{"formula": "Pb2CdO2Br2", "sg": "C2/m", "xc": "rVV10", "V/N [Å³/atom]": 23.7}
{"formula": "AlGa5N5P", "sg": "P1", "xc": "DFT-PBEsol", "median optical transition energy E_med [eV]": 6.271, "mixing energy relative to Al6N5P and Ga6N5P in the R3 structure [meV/atom]": 5.522}
{"formula": "KOsOBr4", "sg": "C2/m", "case": "2D sheet, 2L", "xc": "rVV10", "WF [eV]": 6.47}
{"formula": "Mn2Co8Al5In", "sg": "P2/m", "xc": "HISS", "DOS near EF (about ±0.4 eV) [states/eV per atom]": 0.248, "spin polarisation of the electronic states near the Fermi level [%]": -2.70, "largest local spin magnetic moment μ_spin [μ_B]": 3.879}
{"formula": "Hf3Zr3CN3", "sg": "Cm", "case": "Hf-site Bi (Bi(Hf)) (next to 3 N), 1 out of 9", "xc": "HISS", "DOS near EF (about ±0.4 eV) [states/eV per atom]": 0.251}
{"formula": "(001)-oriented ZrBi surface", "sg": "P2_13", "case": "film 11.5 angstroms in thickness", "xc": "DFT-HSE06", "WF [eV]": 3.99}
{"formula": "monoclinic In2Ge2O7", "case": "In-site Nb (Nb(In)), 1 out of 6", "experimental value": "undoped In2Ge2O7 (C2/m): band gap 4.43 eV", "xc": "DFT-HSE06", "remark": "doubtful: the moment doesn't fit the electron count, so bands are partly filled on this k-mesh", "calculated largest energy gap near the Fermi level [eV]": 3.696, "calculated energy separation between the highest filled and lowest empty states [eV]": 0.000, "total spin magnetic moment of the cell [μ_B]": 0.750, "largest local spin magnetic moment μ_spin [μ_B]": 0.523}
{"formula": "Mo3Ge2Si4", "sg": "I4/mmm", "case": "(110) surface, 9.1 Å film", "xc": "BEEF-vdW", "WF [eV]": 4.44}
{"formula": "HfTaSSe3", "sg": "P3m1", "case": "S-site F (F(S)), 1 out of 4", "xc": "optB88-vdW", "remark": "doubtful: the average over energy may be far from the value at the Fermi level itself, and can even change the other way", "DOS near EF (about ±0.4 eV) [states/eV per atom]": 0.349}
{"formula": "TaWGeSi3", "sg": "P4mm", "case": "W-site Nb (Nb(W)), 1 out of 4", "xc": "PET-OMat-S (machine-learned potential)", "substitution energy [eV]": -0.58}
{"formula": "SrGa2B2O7", "sg": "Cmcm", "case": "neutral O vacancy (V(O)) (site 1 of 4), 48-atom supercell, referenced to the pure elements", "xc": "DFT-HSE06", "formation enthalpy [eV]": 5.46}
{"formula": "NbCo3C4", "sg": "Pm-3m", "xc": "PET-OMat-S (machine-learned potential)", "V/N [Å³/atom]": 9.1}
{"formula": "HfTa2WC4", "sg": "P2/m", "xc": "HISS+SOC", "calculated VBM–CBM gap [eV]": 0.00}
{"formula": "Sc5S6", "sg": "C2/m", "case": "Sc-site Mo (Mo(Sc)) (site 3 of 3), 1 out of 15", "xc": "DFT-r2SCAN", "lattice parameter a [Å]": 6.348, "b-axis lattice constant [Å]": 11.01, "lattice constant c [Å]": 6.293, "average distance from the impurity site to the 6 nearest atoms [Å]": 2.571, "atomic volume change ΔΩ/Ω0 [%]": -1.094}
{"formula": "HfTiMoPd", "sg": "P4mm", "xc": "r²SCAN+rVV10", "DOS near EF (about ±0.2 eV) [states/eV per atom]": 0.643, "mean magnitude of the group velocity on the Fermi surface [10⁵ m/s]": 3.931}
{"formula": "Hg2SSe", "sg": "I-42d", "case": "neutral Hg interstitial, 32-atom cell, from the pure elements", "xc": "r²SCAN+D4", "formation enthalpy [eV]": 1.49}
{"formula": "Cd4As7P", "sg": "P1", "xc": "AM05", "remark": "doubtful: it includes the strain energy of another functional's geometry", "ΔEf [eV atom⁻¹]": -0.02}
{"formula": "HfTiN", "sg": "P3m1", "case": "(11-20) surface, 12.4 Å film", "xc": "DFT-PBEsol", "DOS near EF (about ±0.2 eV) [states/eV per atom]": 0.795}
{"formula": "Rh4SiP", "sg": "R-3m", "case": "P-site Sb (Sb(P)), 1 out of 4", "xc": "DFT-r2SCAN", "DOS near EF (about ±0.4 eV) [states/eV per atom]": 0.519}
{"formula": "Al3As2Sb", "sg": "Pm", "case": "neutral As vacancy (site 1 of 4), 48-atom cell, from the pure elements", "xc": "PET-OMat-S (machine-learned potential)", "formation enthalpy [eV]": 3.43}
{"formula": "TaWGe", "sg": "P-62m", "xc": "v2-sregTM", "DOS near EF (about ±0.2 eV) [states/eV per atom]": 0.328}
{"formula": "(110)-oriented Hf2Ru surface", "sg": "P4/mmm", "case": "film 9.1 angstroms in thickness", "xc": "vdW-DF3-opt1", "calculated VBM–CBM gap [eV]": 0.00}
{"formula": "PtCu2Al2", "sg": "P3m1", "case": "(11-20) surface, 4.1 Å film", "xc": "DFT-PBEsol", "WF [eV]": 4.55}
{"formula": "(11-20)-oriented MgLaCuP2 surface", "sg": "P3m1", "case": "film 4.1 angstroms in thickness", "xc": "DFT-HSE06", "specific surface energy [J/m²]": 0.85}
{"formula": "Hf2MoN3", "sg": "P-6m2", "case": "N-site C (C(N)) (site 3 of 3), 1 out of 24", "xc": "r²SCAN+SOC", "DOS near EF (about ±0.4 eV) [states/eV per atom]": 0.524}
{"formula": "USb2", "sg": "P4/nmm", "case": "Sb-site Pb (Pb(Sb)) (8-fold site), 1 out of 16", "xc": "DFT-PBEsol", "lattice parameter a [Å]": 4.265, "lattice constant c [Å]": 8.507, "average distance from the impurity site to the 8 nearest atoms [Å]": 3.147, "atomic volume change ΔΩ/Ω0 [%]": 0.509}
{"formula": "YHfTiRh3", "sg": "I4/mmm", "xc": "SevenNet-0 (machine-learned potential)", "ΔEf [eV atom⁻¹]": -0.87}
{"formula": "NaCu2H2Se2O10", "sg": "C2/m", "case": "neutral H vacancy (V(H)), 34-atom supercell, referenced to the pure elements", "xc": "SevenNet-l3i5 (machine-learned potential)", "formation enthalpy [eV]": 2.27}
{"formula": "HfTiIrAl8", "sg": "I4/mmm", "xc": "DFT-PBEsol", "DOS near EF (about ±0.4 eV) [states/eV per atom]": 0.428, "mixing energy relative to Hf2IrAl8 and Ti2IrAl8 in the P4/mmm structure [meV/atom]": 4.399}
{"formula": "KHS", "sg": "Cmcm", "case": "(100) surface, 9.3 Å film", "xc": "SevenNet-l3i5 (machine-learned potential)", "specific surface energy [J/m²]": 0.15}
{"formula": "(110)-oriented Mg2Y3In surface", "sg": "P4/mmm", "case": "film 8.0 angstroms in thickness", "xc": "r²SCAN+D3(BJ)-ATM", "calculated VBM–CBM gap [eV]": 0.00}
{"formula": "KAuC2", "sg": "P4/mmm", "xc": "rMS-RPBEl", "calculated largest energy gap near the Fermi level [eV]": 1.974, "calculated energy separation between the highest filled and lowest empty states [eV]": 1.974}